W2Mo2S5Te3 (Cm) was studied in PBE+D3(BJ), where its calculated minimum vertical band gap equals 1.243 eV.
A two-dimensional (2D) nanosheet of HfZrSe3Te (Pm) (2-layer-thick film) was studied in GGA-PBEsol, where its work function Φ equals 5.0 eV.